Task: estimate the r2SCAN+U result for monoclinic MoSn$_{2}$O$_{6}$ (Cc, monoclinic).
Answer: E$_{form}$ -1.98 eV/atom

Q: What does DFT-r2SCAN give for orthorhombic NiCu$_{2}$SiS$_{4}$ (Fmm2, orthorhombic)?
A: The E$_{form}$ is -0.54 eV/atom.

Task: estimate the DFT-r2SCAN result for B5C2 (C2/c).
Answer: E$_{form}$ -0.06 eV/atom

Task: estimate the r2SCAN+U result for monoclinic Rh$_{3}$CoO$_{6}$ (C2, monoclinic).
Answer: E$_{form}$ -1.05 eV/atom

Q: What does r2SCAN+rVV10 give for triclinic WHfO$_{5}$ (P-1, triclinic)?
A: The E$_{form}$ is -2.96 eV/atom.

Q: What does DFT-r2SCAN give for monoclinic GaSiBO$_{5}$ (C2/c, monoclinic)?
A: The E$_{form}$ is -2.50 eV/atom.

Q: What does DFT-r2SCAN give for rhombohedral TcMgCa$_{3}$O$_{6}$ (R-3c, rhombohedral)?
A: The E$_{form}$ is -2.76 eV/atom.

Task: estimate the r2SCANh result for Pb5(PO4)2(P2O7) (R-3m).
Answer: E$_{form}$ -2.02 eV/atom

Task: estimate the DFT-r2SCAN result for tetragonal AgIr$_{2}$Cr (P4/mmm, tetragonal).
Answer: E$_{form}$ -0.14 eV/atom

Q: What does vdW-DF3-opt2 give for trigonal Ge$_{2}$Sb$_{2}$Te$_{2}$Se$_{3}$ (P-3m1, trigonal)?
A: The E$_{form}$ is -0.20 eV/atom.

Q: What does r2SCAN+rVV10 give for HoMgPS (Pnma) (no spin)?
A: The E$_{form}$ is -1.67 eV/atom.

Task: estimate the DFT-r2SCAN result for triclinic AlSrSbO$_{4}$ (P-1, triclinic).
Answer: E$_{form}$ -2.61 eV/atom